Computed values

We ran r²SCAN+rVV10 on amorphous Ge44Sb25Se31 (remark: a learned potential made the glass) and found that its volumetric mass density is 5.165 g/cm³, its Young modulus is 36.8 GPa, its average coordination number is 3.20, its average bond length is 2.574 angstrom and its E_form is -0.00311 eV/atom.
We ran r²SCAN+rVV10 on amorphous 42ZrO2-32HfO2-26SiO2 (mol%) (remark: a learned potential made the glass) and found that its volumetric mass density is 5.868 g/cm³, its Young modulus is 115 GPa, its ⟨CN_cation⟩ is 5.72, its average bond length is 2.033 angstrom and its E_form is -3.47 eV/atom.
We ran r²SCAN+rVV10 on amorphous 81.7SiO2-18.3B2O3 (mol%) (remark: a learned potential made the glass) and found that its volumetric mass density is 2.145 g/cm³, its Young modulus is 54.2 GPa, its ⟨CN_cation⟩ is 3.69, its average bond length is 1.556 angstrom and its E_form is -2.86 eV/atom.
We ran r²SCAN+rVV10 on amorphous 60HfO2-32SiO2-8TiO2 (mol%) (remark: a learned potential made the glass) and found that its volumetric mass density is 6.675 g/cm³, its Young modulus is 117 GPa, its ⟨CN_cation⟩ is 5.48, its average bond length is 1.978 angstrom and its E_form is -3.42 eV/atom.
When amorphous Al0.55Si0.45O1.455N0.18 is calculated with a learned potential, the volumetric mass density is 2.659 g/cm³, the atomic number density ρ0 is 79.19 atoms/nm³ and the ⟨CN_cation⟩ is 4.176.
When amorphous Sb27Ge16Se57 is calculated with r²SCAN+rVV10 (remark: a learned potential made the glass), the volumetric mass density is 4.942 g/cm³, the Young modulus is 19.8 GPa, the average coordination number is 2.67, the average bond length is 2.556 angstrom and the E_form is -0.163 eV/atom.
When amorphous Ge31As26P12Se31 is calculated with r²SCAN+rVV10 (remark: a learned potential made the glass), the volumetric mass density is 4.524 g/cm³, the Young modulus is 33.6 GPa, the average coordination number is 3.02, the average bond length is 2.428 angstrom and the E_form is -0.0159 eV/atom.
When Mo73Y27 glass is calculated with DFT-r2SCAN (remark: a learned potential made the glass), the volumetric mass density is 7.827 g/cm³, the average coordination number is 12.5, the average bond length is 3.060 angstrom and the E_form is 0.352 eV/atom.
We ran r²SCAN+rVV10 on amorphous 68.4ZnO-26.3ZrO2-5.3In2O3 (mol%) (remark: a learned potential made the glass) and found that its volumetric mass density is 5.711 g/cm³, its Young modulus is 105 GPa, its ⟨CN_cation⟩ is 4.88, its average bond length is 2.054 angstrom and its E_form is -2.23 eV/atom.
We ran r²SCAN+rVV10 on amorphous Si70Al30 oxynitride with 45% N (remark: a learned potential made the glass) and found that its volumetric mass density is 2.870 g/cm³, its Young modulus is 164 GPa, its ⟨CN_cation⟩ is 4.06, its average bond length is 1.734 angstrom and its E_form is -2.09 eV/atom.
We ran DFT-r2SCAN on Co73B20Cr7 glass (remark: a learned potential made the glass) and found that its volumetric mass density is 8.190 g/cm³, its average coordination number is 12.2, its average bond length is 2.414 angstrom and its E_form is 0.0634 eV/atom.
When amorphous Sb27In15Se58 is calculated with r²SCAN+rVV10 (remark: a learned potential made the glass), the volumetric mass density is 5.384 g/cm³, the Young modulus is 24.7 GPa, the average coordination number is 3.10, the average bond length is 2.698 angstrom and the E_form is -0.325 eV/atom.
We ran r²SCAN+rVV10 on amorphous Sb19Se58Te23 (remark: a learned potential made the glass) and found that its volumetric mass density is 5.200 g/cm³, its Young modulus is 18.5 GPa, its average bond length is 2.625 angstrom and its E_form is -0.0303 eV/atom.
When amorphous 55Ga2O3·45In2O3 is calculated with r²SCAN+rVV10 (remark: a learned potential made the glass), the volumetric mass density is 6.044 g/cm³, the Young modulus is 107 GPa, the ⟨CN_cation⟩ is 5.06, the average bond length is 2.023 angstrom and the E_form is -1.90 eV/atom.
When amorphous Sb36As32Se32 is calculated with r²SCAN+rVV10 (remark: a learned potential made the glass), the volumetric mass density is 5.386 g/cm³, the Young modulus is 26.2 GPa, the average coordination number is 2.76 and the E_form is -0.0222 eV/atom.
We ran r²SCAN+rVV10 on amorphous Si0.69Ca0.31O0.644N0.697 (remark: a learned potential made the glass) and found that its volumetric mass density is 2.838 g/cm³, its Young modulus is 115 GPa, its ⟨CN_cation⟩ is 4.64, its average bond length is 2.006 angstrom and its E_form is -2.10 eV/atom.